{"formula": "RbTlAs2O6", "sg": "C2/c", "xc": "r²SCAN", "⟨q_Bader⟩(Rb) [e]": 0.89, "⟨q_Bader⟩(Tl) [e]": 0.84, "⟨q_Bader⟩(As) [e]": 2.76, "⟨q_Bader⟩(O) [e]": -1.21}